Simulation summary

1. orthorhombic Sr2Cu3InSn4 (C222, #21), lanthanum substitutional on strontium, 1 in every 6 substituted: r2SCAN lattice constant a 6.351 Å, lattice constant b 6.353 Å, lattice constant c 11.59 Å, mean distance from the doped site to its 16 nearest neighbours 3.533 Å, change in volume per atom -0.495 %
2. Föppl-structure LiO, chromium substitutional on lithium (site 1 of 2), 1 in every 36 substituted: HSE06 computed gap between filled and empty levels 0.287 eV, net spin moment of the cell 3 μB, largest spin moment on one atom 2.417 μB
3. tetragonal GaMoO4F(001) slab (P4/nmm, #129), slab thickness = 8.0 Å: LDA ionization potential 8.25 eV
4. monoclinic Li4Al2GaBSe8 (C2, #5): PET-OMat-S (machine-learned potential) transverse speed of sound in a polycrystal 2.279 km/s, elastic Debye temperature 268.5 K
5. Ru3Sn7 (Im-3m), Ag substituting for Sn (7-fold site), 1 in 28: mBEEF computed gap between filled and empty levels 0.000 eV
6. tetragonal SrCuNiP2(100) slab (I-4m2, #119), slab thickness = 6.0 Å: rMS-RPBEl (remark: doubtful) density of states within about 0.2 eV of the Fermi level 0.503 states/eV per atom
7. D022 WNi3, neutral vacancy on the tungsten sublattice, 36-atom simulation cell: BEEF-vdW density of states within about 0.4 eV of the Fermi level 0.643 states/eV per atom
8. GaAl7N8 (Amm2): DD-r2SCANH computed widest gap near the Fermi level 5.211 eV, computed gap between filled and empty levels 5.211 eV